HISS run on W₈Cr (100) surface (I4/mmm, no. 139), 9.4 Å thick (remark: doubtful: it includes the strain energy of another functional's geometry) finished: surface energy σ = 4.76 J/m²
TM run on In2SnS5 (P1), Al substituting for In (site 1 of 2), 1 in 8 (remark: doubtful: it includes the strain energy of another functional's geometry) finished: energy of substitution = -1.19 eV